{"compound": "trigonal TiHgSe2", "space_group": "P-3m1, No. 164", "method": "r2SCAN+rVV10", "E_form [eV/atom]": -0.94}
{"compound": "I-copper tungsten selenide", "method": "r2SCAN", "calculated energy band gap [eV]": 1.44}
{"compound": "orthorhombic BiMg2BaSb(001) surface", "space_group": "Pnma, No. 62", "method": "r2SCAN", "specific surface energy [J/m²]": 0.56}
{"compound": "2H-tin disulfide", "method": "HSE06+D3", "magnetic moment [μB/atom]": 0.00}